Calculated properties

VNbCN (space group Pmm2) by DFT (r2SCAN) -> electronic density of states near the Fermi level (within about 0.2 eV) 0.518 states/eV per atom
CuCo2Ge2 (space group Pmma, No. 51), ε_biax = +1.6% in the (100) plane, all other strains zero by DFT (PBE) -> electronic density of states near the Fermi level (within about 0.2 eV) 0.585 states/eV per atom, spin polarization near E_F -10.37 %, largest local spin magnetic moment μ_spin 0.430 μB, E_strain 7.532 meV/atom, mean in-plane stress (negative in compression) 5.596 GPa
Mo3Co (space group P4/mmm, No. 123), fixed Fe3Co cell by DFT (PBEsol) -> electronic density of states near the Fermi level (within about 0.2 eV) 1.086 states/eV per atom, Fermi velocity averaged over the Fermi surface 4.080 10⁵ m/s, spin polarization near E_F -8.65 %, largest local spin magnetic moment μ_spin 0.641 μB
TiVCN (space group P3m1, No. 156) by TPSS -> electronic density of states near the Fermi level (within about 0.2 eV) 0.773 states/eV per atom, Fermi velocity averaged over the Fermi surface 2.192 10⁵ m/s, spin polarization near E_F 14.49 %, largest local spin magnetic moment μ_spin 0.354 μB
InB2Sb3 (space group P3m1, No. 156), at a pressure of 1.5 GPa by rSCAN -> electronic density of states near the Fermi level (within about 0.2 eV) 0.367 states/eV per atom
ReMoS2Se2 (space group Pm, No. 6) by optB88-vdW -> electronic density of states near the Fermi level (within about 0.2 eV) 0.456 states/eV per atom
ordered CdSe0.5Te0.5 (space group R-3m, No. 166) by DFT-LDA -> electronic density of states near the Fermi level (within about 0.2 eV) 0.387 states/eV per atom, Fermi velocity averaged over the Fermi surface 4.580 10⁵ m/s
Cd5Al3 (space group Amm2, No. 38), ε_biax = -1.5% in the (001) plane, all other strains zero by optB86b-vdW -> electronic density of states near the Fermi level (within about 0.2 eV) 0.351 states/eV per atom
FeCl2, sheet, on the lattice of MgCl2 by DFT (PBEsol) -> electronic density of states near the Fermi level (within about 0.2 eV) 0.943 states/eV per atom, spin polarization near E_F -100 %, largest local spin magnetic moment μ_spin 3.431 μB
FePt2Ni (space group P4/mmm, No. 123), +2% uniaxial deformation along [001], cell otherwise fixed by revPBE -> electronic density of states near the Fermi level (within about 0.2 eV) 0.792 states/eV per atom, Fermi velocity averaged over the Fermi surface 3.687 10⁵ m/s, spin polarization near E_F -54.01 %, largest local spin magnetic moment μ_spin 3.217 μB
La3Al (space group Pm-3m, No. 221), fixed La3Zn cell by optB88-vdW (remark: doubtful) -> electronic density of states near the Fermi level (within about 0.2 eV) 1.259 states/eV per atom, Fermi velocity averaged over the Fermi surface 3.155 10⁵ m/s
TaTi2S4Se2 (space group P-3m1) by PBE+D3(BJ) -> electronic density of states near the Fermi level (within about 0.2 eV) 0.343 states/eV per atom